Simulation summary

formula  symmetry  method  mean atomic volume [A^3/atom]
InAlAsSb  #31  DFT (r2SCAN)  28.8
CdZn2HgTe4  #82  SevenNet-l3i5 (machine-learned potential)  32.9